Computed values

Crystal	Symmetry	Theory	Remark	Result
orthorhombic YBiS3	No. 62	DFT-HSE06	-	calculated band gap 2.71 eV
tetragonal Mn2Ni3Ga	No. 139	DFT-r2SCAN	-	largest atomic moment 3.76 μB; magnetisation 1.52 T; size of the spin polarisation at Fermi level 13 %; lead of parallel spins over the best other order 19 meV per magnetic atom
orthorhombic Al5Si4C4N5	No. 36	r2SCAN+rVV10	-	density 3.26 g/cm³; energy above competing phases 18 meV/atom; cohesive energy 6.21 eV/atom
monoclinic ordered Hg0.5Cd0.25Zn0.25S	No. 3	HSEsol	-	magnetic moment 0.00 μB per atom
(10-10) hexagonal Ti2CoAl3 surface	No. 194	DFT-r2SCAN	-	work function 3.97 eV
(211) B27 iron monoboride surface	-	DFT-r2SCAN	-	surface energy 2.41 J/m²
orthorhombic Ti2BiO	No. 63	DFT-r2SCAN	-	volume 17.8 Å³ per atom
triclinic MgIn14TcO24	No. 1	DFT-r2SCAN	-	shear modulus 66 GPa; Young's modulus 175 GPa
AgTaO3	R-3c	DFT-PBEsol	-	magnetic moment 0.00 μB per atom
orthorhombic Ir6ZnAl5	No. 65	DFT-r2SCAN	-	formation energy -0.95 eV per atom
Co2Ir3	R-3m	DFT-r2SCAN	-	formation energy 0.01 eV per atom
PbHg30Be8TcSe40	P1	r2SCAN+rVV10	the magnetic order is undecided	magnetic moment 0.06 μB per atom